1. CoCrS2Br2 (Pmm2): rVV10 E_f -0.73 eV/atom
2. Al2GaLuO6 (R3): PBE0 calculated largest eigenvalue gap in the neighborhood of the Fermi level 6.912 eV, calculated HOMO-LUMO energy gap ΔEHL 6.912 eV